Calculated properties

Ti8Ni3Pd [P4/mmm] by r2SCAN => DOS(E_F) 0.66 per eV per atom
Sr3TiNb2O9 [P-3m1] by r²SCAN+U => DOS(E_F) 0.24 per eV per atom
PrMnB4 [Pbam] by r2SCAN => DOS(E_F) 0.25 per eV per atom
Hf3CoPd2Al3 [P-62m] by r2SCAN => DOS(E_F) 0.65 per eV per atom
CaMgAg2 [R-3m] by r2SCAN => DOS(E_F) 0.46 per eV per atom
Y6ScMg5 [Immm] by r2SCAN => DOS(E_F) 1.11 per eV per atom
MgNiPd2 [P4/mmm] by r2SCAN => DOS(E_F) 0.42 per eV per atom
Ti3Ni2Pd3 [Immm] by r2SCAN => DOS(E_F) 0.71 per eV per atom
NpIn3 [Pm-3m] by r2SCAN => DOS(E_F) 0.54 per eV per atom
YSc7 [Fm-3m] by r2SCAN => DOS(E_F) 1.08 per eV per atom
Sc4SiCSb [Cmcm] by r2SCAN => DOS(E_F) 0.69 per eV per atom
Sc5Ag4Si6 [Immm] by r2SCAN => DOS(E_F) 0.42 per eV per atom
Y3Rh2PtSn3 [P-62m] by r2SCAN => DOS(E_F) 0.50 per eV per atom
Zr3Te2S4 [P3m1] by r²SCAN+rVV10 => DOS(E_F) 0.12 per eV per atom
Sc4SbSe2 [Cmcm] by r2SCAN => DOS(E_F) 0.61 per eV per atom
Nb3WMo6 [P21/m] by r2SCAN => DOS(E_F) 0.43 per eV per atom
Co2VGe [P63/mmc] by r2SCAN => DOS(E_F) 0.45 per eV per atom
RhAs4 [P21/c] by r2SCAN => DOS(E_F) 0.19 per eV per atom
MnRhZn2 [Fm-3m] by r2SCAN => DOS(E_F) 0.28 per eV per atom
Re2Co21B6 [Fm-3m] by r2SCAN => DOS(E_F) 0.95 per eV per atom
Sr2La4Mg2RuO12 [I4/mmm] by r2SCAN => DOS(E_F) 0.063 per eV per atom
La3Pd2Ge7 [P2/m] by r2SCAN => DOS(E_F) 0.34 per eV per atom
Hf2CuZn [Fm-3m] by r2SCAN => DOS(E_F) 0.78 per eV per atom
La2RhPd2 [Amm2] by r2SCAN => DOS(E_F) 0.51 per eV per atom
Ti2VMo [F-43m] by r2SCAN => DOS(E_F) 1.19 per eV per atom
V2Ni2Pd [P4/mbm] by r2SCAN => DOS(E_F) 0.46 per eV per atom
TaFe3 [Fm-3m] by r2SCAN => DOS(E_F) 0.58 per eV per atom
Ba3Au2Zn [P4/mmm] by r2SCAN => DOS(E_F) 0.87 per eV per atom
Ti6ZnAl5 [Cmmm] by r2SCAN => DOS(E_F) 0.46 per eV per atom
SrLa2Pd [Cmcm] by r2SCAN => DOS(E_F) 0.89 per eV per atom
Ru5GaGe4 [P4/mmm] by r2SCAN => DOS(E_F) 0.22 per eV per atom
WMo [Imma] by r2SCAN => DOS(E_F) 0.45 per eV per atom